Computed values

DFT-r2SCAN predicts that a (100) slab of IrRuFeGe in P21/m has an adsorption energy E_ads of F at the r2SCAN level of -0.24 eV. DFT-r2SCAN predicts that a (001) slab of PdMo2 in P-1 (slab: large) has an adsorption energy E_ads of F at the r2SCAN level of -0.08 eV. DFT-r2SCAN gives a (0001) slab of Hf8Pt2N7 in R-3m (slab: large) an adsorption energy E_ads of F at the r2SCAN level of 0.26 eV. DFT-r2SCAN predicts that a (001) slab of Al10Cu3Se17 in C2 (slab: large) has an adsorption energy E_ads of F at the r2SCAN level of -0.88 eV.